Calculated properties

Q: What does PBE+D3(BJ) give for MoSeTe (P-3m1)?
A: The mh* (harmonic average over directions) is 1.093 m_e.

Q: What does WC give for the neutral chromium vacancy in O3-type sodium chromium disulfide (R-3m) (28-atom cell)?
A: The net spin magnetic moment per cell is 15 μ_B and the largest single-site spin moment (m_max) is 2.845 μ_B.

Task: estimate the LDA result for Pb6SeS2Te3 (Cm) (remark: doubtful: it includes the strain energy of another functional's geometry).
Answer: energy of mixing ΔE_mix (reference states: Pb2SeTe and Pb2STe, both in space group Cm) 5.441 meV atom⁻¹

Task: estimate the PBE result for CdMnTe2 (100) (Pmn21) (6.9 Å film) (remark: not the ground state).
Answer: largest single-site spin moment (m_max) 4.204 μ_B

Task: estimate the PW91 result for the (11-20) surface of Ga2CO (P3m1) (8.3 Å film) (remark: doubtful: it includes the strain energy of another functional's geometry).
Answer: surface formation energy 1.18 J m-2

Task: estimate the PBE+D3(BJ) result for a sheet of HfZrS4 (C2/m) (4 layers).
Answer: cleavage energy Ecl 0.43 J m-2

Task: estimate the PBEsol result for the (010) surface of FeNiF4 (Cmmm) (13.4 Å film).
Answer: surface formation energy 0.39 J m-2

Q: What does PBEsol give for InGaAl10N6P6 (P1)?
A: The V/N is 15.2 Å³/atom.

Q: What does HSE06+D3(BJ) give for Na6SbBi (11-20) (P-6m2) (13.6 Å film)?
A: The calculated bandgap is 0.45 eV.

Task: estimate the PBE result for GaAl2As3 (100) (I-4m2) (8.1 Å film).
Answer: electron affinity (EA) 4.10 eV

Q: What does MACE-MPA-0 (machine-learned potential) give for AlGa7N8 (P3m1)?
A: The E_f is -0.65 eV atom⁻¹.

Task: estimate the PBEsol result for a neutral O interstitial in Fe2Se3O9 (P63/m) (28-atom cell) (remark: not the ground state; doubtful).
Answer: calculated widest gap in the density of states around EF 0.205 eV